Crystal  System  Method  Remark  Result
rearranged form of bare C54-TiSi2(001), after adsorbing 5.1 N per nm²  reaction NH3(g) → N(surface) + 3/2 H2(g), 1.57 nm² cell  r2SCAN+rVV10  not checked against measurements; a rebuilt layer, which a real surface needn't reach  integral reaction energy at this coverage, averaged from zero coverage -0.70 eV
Ge(100)-(2×1) passivated with one H per dimer atom, in which 4.7 H/nm² have been swapped for Br  reaction H(surface) + HBr(g) → Br(surface) + H2(g), 1.28 nm² cell  HSE06//r2SCAN+rVV10  r2SCAN+rVV10 missed its lab check on metals  integral reaction energy at this coverage, averaged from zero coverage -0.61 eV; mean differential reaction energy over the coverage step from 3.1 per nm² to this coverage -0.51 eV